Al4AgYGe2 in R-3m, (11-20) surface plane, 6.3 Å thick film
functional: HSE06
remark: doubtful: it includes the strain energy of another functional's geometry
surface energy: 1.02 J/m2

hexagonal potassium bismuthide in P63/mmc, (0001) surface plane, 16.3 Å thick film
functional: PET-OMAD-S (machine-learned potential)
surface energy: 0.17 J/m2

Cu5Pd4 in I4/mmm, (110) surface plane, 5.7 Å thick film
functional: MACE-MPA-0 (machine-learned potential)
surface energy: 1.38 J/m2

Ni5Mn in P-62m, (10-10) surface plane, 14.8 Å thick film
functional: PBEsol
surface energy: 2.80 J/m2

Ni2RhTe6 in P-31m, (11-20) surface plane, 10.1 Å thick film
functional: PBEsol
surface energy: 0.72 J/m2

Ni2WTi3 in P4/mmm, (110) surface plane, 8.7 Å thick film
functional: r2SCAN+rVV10
surface energy: 2.50 J/m2

SrAu5Zn in I-4m2, (100) surface, 10.7 Å film
functional: PBEsol
surface energy: 1.03 J/m2

ScGa in Cmcm, (100) surface, 7.9 Å film
functional: HSE06
remark: doubtful: it includes the strain energy of another functional's geometry
surface energy: 1.63 J/m2

LaRuSi2 in P21/m, (010) surface, 8.2 Å film
functional: PBEsol
surface energy: 1.60 J/m2

ZrPdAs2 in P4/nmm, (101) surface plane, 14.2 Å thick film
functional: HSE06
remark: doubtful: it includes the strain energy of another functional's geometry
surface energy: 1.23 J/m2

InCdLiSe3 in Cm, (010) surface plane, 8.4 Å thick film
functional: r2SCAN
surface energy: 0.39 J/m2

SnTe2 in Pa-3, (110) surface, 10.6 Å film
functional: vdW-DF3-opt2
remark: doubtful: it includes the strain energy of another functional's geometry
surface energy: 0.30 J/m2

C54 titanium digermanide in Fddd, (110) surface plane, 6.5 Å thick film
functional: HSE06
remark: doubtful: it includes the strain energy of another functional's geometry
surface energy: 1.34 J/m2

Zn2BaSb2 in P-3m1, (11-20) surface plane, 9.1 Å thick film
functional: MACE-MPA-0 (machine-learned potential)
surface energy: 0.39 J/m2

ordered CaCu2Si0.5Ge0.5 in P-3m1, (10-10) surface plane, 3.5 Å thick film
functional: r2SCAN
surface energy: 1.39 J/m2

Al2IrSc in Cmcm, (001) surface plane, 3.5 Å thick film
functional: r2SCAN
surface energy: 1.84 J/m2